Titanium in an interstitial position (Ti_i) in baddeleyite-type HfO2 (net charge +2 e) was studied in r2SCAN meta-GGA (remark: the ground state's spin is unsure), where its mean QTAIM charge q(O) of 2 atoms 1.9 Å from the centre of the defect equals -1.31 e, its mean QTAIM charge q(O) of 2 atoms 2.0 Å from the centre of the defect equals -1.32 e, its mean QTAIM charge q(O) of 2 atoms 2.5 Å from the centre of the defect equals -1.38 e, its mean QTAIM charge q(Hf) of 2 atoms 2.5 Å from the centre of the defect equals 2.46 e, its mean QTAIM charge q(Hf) of 2 atoms 3.0 Å from the centre of the defect equals 2.64 e and its mean QTAIM charge q(O) of 2 atoms 3.1 Å from the centre of the defect equals -1.36 e.
An O atom (in OS; bonded to S, and to Al and Ru of the surface) of reacted SOCl2 (split into OS (on Al and Ru) and 2 × Cl (on Al and Ru)) on clean RuAl(110) (adsorbed at an areal density of 1.00/nm²) was studied in r2SCAN on r2SCAN+rVV10 geometries (remark: other products may be lower), where its ground-state q_Bader(O) equals -1.18 e, its q_Bader(O) with the core hole (hole charge included) equals -0.80 e and its adsorbate's uptake of Bader electrons in response to core ionisation (overstates the charge transfer) equals 0.80.
Silicon incorporated on the aluminum sublattice complexed with carbon incorporated on the oxygen sublattice (SiAl–CO) in corundum (Al2O3) (net charge -1 e) was studied in r2SCAN meta-GGA, where its mean QTAIM charge q(O) of 2 atoms 3.0 Å from the centre of the defect equals -1.69 e, its Bader charge on a single O atom at 3.1 Å from the defect centre equals -1.68 e, its Bader charge on a single Al atom at 3.2 Å from the defect centre equals 2.51 e, its Bader charge on a single O atom at 3.4 Å from the defect centre equals -1.68 e and its Bader charge on a single O atom at 3.5 Å from the defect centre equals -1.68 e.
A surface O atom (bonded to Si, and to O of the adsorbate; accepting an H bond from O; 2.0 Å below the adsorbate-free surface's top heavy atom) beside adsorbed atomic O on SiO2 (amorphous, 4.1 surface OH per nm²) (adsorbed at an areal density of 0.69/nm²) was studied in r2SCAN on r2SCAN+rVV10 geometries (remark: one small patch, and a learned potential made the glass; the surface is metastable, as it has a lower form; a bond of the surface opens), where its ground-state q_Bader(O) equals -0.84 e.